The reaction O-H* + SiH3(nBu) → O-SiH2(nBu)* + H2 (SiH3(nBu) = butylsilane) on amorphous HfO$_2$ surface with an OH density of 6.7 nm⁻² (A = 1.19 nm², P = 10 Pa) was studied in transition-state theory on ωB97M-V//r2SCAN+rVV10 (remark: r2SCAN+rVV10 missed its lab check on sticking probabilities; a lower path may exist; one patch of a glass that a learned potential made), where its log10 of the net turnover frequency in s⁻¹ at 150 °C, neglecting competing reactions equals -8.5, its log10 of the net turnover frequency in s⁻¹ at 250 °C, neglecting competing reactions equals -7.3, its log10 of the net turnover frequency in s⁻¹ at 350 °C, neglecting competing reactions equals -6.5 and its log10 of the net turnover frequency in s⁻¹ at 450 °C, neglecting competing reactions equals -5.8.
Within transition-state theory on r2SCAN+rVV10, the reaction [C6H6N]* + WOCl4 → Cl* + [C6H6N]WOCl3 at a full inhibitor layer of aniline (bound by aniline → C6H6N* + ½ H2; 4.5 per nm²) on clean TiN (100) facet (A = 1.78 nm², P = 10 Pa) (remark: not checked against measurements; from a constrained structure, not a true saddle; in the adsorbed product the ligand only bridges to the surface; other bonds change too; the adsorbed precursor is ionized, so this holds only at about one per cell; the top may be a constrained point on the way into the layer; with estimated vibrations) is found to have a log10 of the net turnover frequency in s⁻¹ at 250 °C, neglecting competing reactions of -8.0, a log10 of the net turnover frequency in s⁻¹ at 400 °C, neglecting competing reactions of -6.6 and a log10 of the net turnover frequency in s⁻¹ at 550 °C, neglecting competing reactions of -5.7.
Within transition-state theory on r2SCAN+rVV10, the reaction Hf(MeCp)2Me2 → C14H19Hf* + H* (by C-H scission; Hf(MeCp)2Me2 = dimethylbis(methylcyclopentadienyl)hafnium) at a full inhibitor layer of butanethiol (bound by BuSH → C4H9S* + ½ H2; 6.1 per nm²), less one molecule per cell, on bare W(110) slab (A = 1.48 nm², P = 10 Pa) (remark: not checked against measurements; a product has no bond to the surface, and might desorb; assumes that the H is carried off; the reference layer relaxed to a lower form; with estimated vibrations) is found to have a log10 of the net turnover frequency in s⁻¹ at 150 °C, neglecting competing reactions of -19.7, a log10 of the net turnover frequency in s⁻¹ at 250 °C, neglecting competing reactions of -16.5 and a log10 of the net turnover frequency in s⁻¹ at 350 °C, neglecting competing reactions of -14.4.
Within transition-state theory on optB88-vdW//r2SCAN+rVV10, the reaction 2 PC6H6O3* → PC6H6O2* + PC6H5O3* + HO* at a full inhibitor layer of phenylphosphonic acid (bound by PhPO3H2 → PC6H6O3* + ½ H2; 4.7 per nm²) on bare Cu(111) (1.48 nm² cell) (remark: r2SCAN+rVV10 missed its lab check on layers' densities and losses; faster ways of decomposing weren't searched; other bonds change too; the product can fall back, so it assumes a further step that takes 1 s; the products may lie far above their lowest places; with estimated vibrations) is found to have a log10 of the net turnover frequency in s⁻¹ at 150 °C, neglecting competing reactions of -25.9, a log10 of the net turnover frequency in s⁻¹ at 250 °C, neglecting competing reactions of -20.9, a log10 of the net turnover frequency in s⁻¹ at 350 °C, neglecting competing reactions of -17.5 and a log10 of the net turnover frequency in s⁻¹ at 450 °C, neglecting competing reactions of -15.1.
The reaction HfCp(NMe2)3 → Hf(C5H5)(NMe2)2* + NMe2* (HfCp(NMe2)3 = (cyclopentadienyl)tris(dimethylamido)hafnium) at a full inhibitor layer of 1-octanethiol (bound by OctSH → C8H17S* + ½ H2; 5.7 per nm²), less one molecule per cell, on bare Ru(0001) (1.57 nm² cell, gas at 10 Pa) was studied in transition-state theory on optB88-vdW//r2SCAN+rVV10 (remark: not checked against measurements; from a constrained structure, not a true saddle; the final products' energy is unknown; the inhibitors move aside, over an unknown barrier; the reference layer relaxed to a lower form; with estimated vibrations), where its log10 of the net turnover frequency in s⁻¹ at 150 °C, neglecting competing reactions equals -67.1, its log10 of the net turnover frequency in s⁻¹ at 250 °C, neglecting competing reactions equals -55.6 and its log10 of the net turnover frequency in s⁻¹ at 350 °C, neglecting competing reactions equals -47.8.
Within transition-state theory on rev-vdW-DF2//r2SCAN+rVV10, the reaction O-[C3H9Si]* + Cu(dmap)2 → O-Cu(dmap)* + [C3H9Si]dmap (Cu(dmap)2 = bis(1-dimethylamino-2-propoxo)copper) at a full inhibitor layer of (dimethylamino)trimethylsilane (bound by SiMe3(NMe2) + H* → SiC3H9* + C2H7N; 2.8 per nm²) on amorphous SiO$_2$ surface with an OH density of 4.1 nm⁻² (A = 1.45 nm², P = 10 Pa) (remark: not checked against measurements; an unconfirmed saddle; crowded by its periodic images; one patch of a glass that a learned potential made; the slab has a lower form; with estimated vibrations) is found to have a log10 of the net turnover frequency in s⁻¹ at 150 °C, neglecting competing reactions of -29.5, a log10 of the net turnover frequency in s⁻¹ at 250 °C, neglecting competing reactions of -24.9 and a log10 of the net turnover frequency in s⁻¹ at 350 °C, neglecting competing reactions of -21.7.
Within transition-state theory on rev-vdW-DF2//r2SCAN+rVV10, the reaction C4H10O3P* → C4H10O2P* + O* at a full inhibitor layer of butylphosphonic acid (bound by BuPO3H2 → PC4H10O3* + ½ H2; 5.9 per nm²) on bare Mo(110) (1.54 nm² cell) (remark: r2SCAN+rVV10 missed its lab check on layers' densities and losses; a structure isn't fully relaxed; faster ways of decomposing weren't searched; other bonds change too; the product can fall back, so it assumes a further step that takes 1 s; the products may lie far above their lowest places; with estimated vibrations) is found to have a log10 of the net turnover frequency in s⁻¹ at 250 °C, neglecting competing reactions of -0.5, a log10 of the net turnover frequency in s⁻¹ at 350 °C, neglecting competing reactions of 0.1 and a log10 of the net turnover frequency in s⁻¹ at 450 °C, neglecting competing reactions of 0.1.